Computed values

Task: estimate the HSE06 hybrid DFT result for rock-salt CsCl.
Answer: theoretical energy band gap 6.32 eV
As measured, CsCl (Pm-3m) has a band gap of 8.3 eV.

Q: What does DFT (PBEsol) give for AlIn3As2Sb2 in Fmm2?
A: The Al–neighbour distance averaged over the 4 closest atoms is 2.571 Å.

Q: What does MACE-MPA-0 (machine-learned potential) give for a (010) slab of HfZrO4 in Cmmm, no. 65 (3.5 Å slab)?
A: The surface energy is 1.59 J/m2.

Q: What does DFT (PBEsol) give for a (001) slab of HfTe2 in Fd-3m, no. 227 (14.1 Å slab)?
A: The surface energy is 0.47 J/m2.

Q: What does TPSS give for a neutral W vacancy (site 1 of 2) in W3MoS8 in P-6m2, no. 187 (vs. pure elements, 36 atoms/cell) (remark: doubtful: it includes the strain energy of another functional's geometry)?
A: The E_form is 5.76 eV.

Task: estimate the DFT (PBEsol) result for a (010) slab of marcasite-type RuTe2 (6.4 Å slab).
Answer: surface energy 1.13 J/m2

Q: What does HSE06@PBE give for Zn2Ga3AlO8 in R-3m, no. 166?
A: The theoretical largest gap near EF is 4.684 eV and the theoretical E_gap (HOMO-LUMO) is 4.684 eV.

Task: estimate the DFT-LDA result for a neutral In vacancy in wurtzite InN in P6_3mc, no. 186 (36-atom supercell, N-rich conditions).
Answer: E_form 6.64 eV

Q: What does HSE06@PBE give for SrCa2F6 in Immm, no. 71?
A: The theoretical energy band gap is 9.04 eV.

Q: What does PBE0 give for a neutral Ti vacancy in TiO2 in P3_121, no. 152 (simulation box of 27 atoms) (remark: doubtful)?
A: The theoretical largest gap near EF is 1.756 eV.
Experimentally, undoped TiO2 (phase not stated) has a band gap of 3.2 eV.

Q: What does DFT (PBEsol) give for a (0001) film of W2Mo5 (about 13 Å thick ({111} on the underlying cubic axes), with Ta for the outermost Mo)?
A: The electron work function is 3.70 eV.

Q: What does DFT-LDA give for a (111) slab of body-centered cubic Au (7.5 Å slab) (remark: doubtful: it includes the strain energy of another functional's geometry)?
A: The surface energy is 1.45 J/m2.
Measurements on Au (Fm-3m) find a mean surface energy of 1.41 J/m² (at melting point, in vacuum, zero creep).

Task: estimate the DFT (PBEsol) result for a neutral interstitial Cu atom in ZnO in P4_2/mnm, no. 136 (vs. pure elements, 32 atoms/cell).
Answer: E_form 2.40 eV

Q: What does vdW-DF-C09 give for a (100) surface slab of TiIrO4 (~10 Å slab cut parallel to the {110} planes of the tetragonal parent structure)?
A: The DOS near EF (about ±0.2 eV) is 0.603 states/eV per atom.

Task: estimate the PBE+D3 result for an atomically thin sheet of BiSbSe2Te in R3m, no. 160 (3 ML).
Answer: VBM depth below vacuum 5.26 eV

Task: estimate the DFT-LDA result for TiSiC2 in P3m1, no. 156.
Answer: theoretical largest gap near EF 1.071 eV and theoretical E_gap (HOMO-LUMO) 1.071 eV